Calculated properties

r²SCAN gives diffusion of the pair of substitutional Cu and a vacancy on Si sites along the coincidence interface of tetragonal WSi2(110) with Ti-terminated TiN(111) (4:9 coincidence cell, rotation angle 0.2°, TiN strained by 1.2% and 0.4%) (remark: this method missed its lab check; an idealized interface) a segregation energy relative to the same defect in bulk WSi2 (negative = favourable) of -0.64 eV.